Pd5Ni (P-62m) by HSE06 hybrid DFT (remark: doubtful: the run may have ended in a false, metastable or unconverged electronic or spin state) => density of states within about 0.2 eV of the Fermi level 0.597 states/eV per atom, spin polarisation near the Fermi level -66.42 %
Ta4Nb5 (I4/mmm) by DFT-LDA (remark: doubtful: it includes the strain energy of another functional's geometry) => energy of formation 0.02 eV/atom
SrBaZrVO6 (F-43m) by PET-OMat-S (machine-learned potential) => lowest optical phonon at the zone centre (negative if imaginary) -42.15 cm⁻¹
MnAu5Al (P4/mmm) by SevenNet-l3i5 (machine-learned potential) => energy of formation -0.20 eV/atom
Ti3Cr2C2N3 (I4mm), under 12 GPa pressure by PBEsol+SOC => net moment 0.27 μB/atom
C12H10Cl2HgN2O4 (P-1) by DFT-LDA => theoretical band gap 1.94 eV
O3-NaScO2 (R-3m), +4.5% shear strain between [0001] and [1-100] by PET-OMat-S (machine-learned potential) => energy relative to the unstrained cell 3.430 meV/atom, shear stress 2.145 GPa
Li2HgSiS3Se (Cc) by vdW-DF-C09 (remark: doubtful: it includes the strain energy of another functional's geometry) => energy of formation -0.94 eV/atom
Hf3N4 (Pnma) by GGA-PBEsol (remark: doubtful) => lattice constant a 9.691 Å
RuCo3Ge3Si (R3) by PET-OMat-S (machine-learned potential) => energy of formation -0.28 eV/atom
C2H18CdN2O12S2 (P-1), (001) biaxial strain, ε = +1.6% by HSE06+BSE => binding energy of the lowest direct exciton 1.435 eV, energy of the lowest bright exciton 5.438 eV, refractive index at 589 nm with excitons 1.603
In7Te10 (R32), +0.75% biaxial strain in the (0001) plane by r2SCAN meta-GGA => strain normal to the (0001) plane -0.294 %
NpCuPO (P4/nmm) by PBEsol+SOC => density of states within about 0.2 eV of the Fermi level 1.281 states/eV per atom, largest spin moment on one atom 2.792 μB, largest orbital moment on one atom, in size 2.325 μB
SrCu3InTe4 (Ama2) by GGA-PBEsol => hole mass (harmonic mean over directions) 0.154 m_e
Bi3AlO (Pm-3m) by DFT-LDA => volume 23.7 Å³/atom
Nb2Rh2TlSb (I-42d) by HSE06 hybrid DFT => volume 19.4 Å³/atom